| Crystal | System | Theory | Remark | Directional harmonic mean hole mass ⟨1/mh*⟩⁻¹ [m_0] |
|---|---|---|---|---|
| tetragonal yttrium oxychloride | (001) in-plane biaxial strain of +3%, no out-of-plane cell relaxation | rev-vdW-DF2 | doubtful | 1.091 |